[harmonic transition-state theory on optB88-vdW//rev-vdW-DF2] O3* → O2* + O* on Rh(111) with 9.9 × 10¹⁴ O atoms/cm² present beforehand, surface cell area 1.01 nm² (remark: the same calculation in rev-vdW-DF2 missed its lab check on clean surfaces' barriers; the layer rearranges into a higher form than its reference, and a lower one may exist; the saddle has no imaginary mode on a rigid slab; the search may have missed a lower arrangement of the layer): log10 of the backward rate constant in s⁻¹ (300 °C, per site at unit coverages) = 0.8